Calculated properties

Zr2S2SeTe (space group #11) / AM05 / density of states within about 0.4 eV of the Fermi level 0.200 states/eV per atom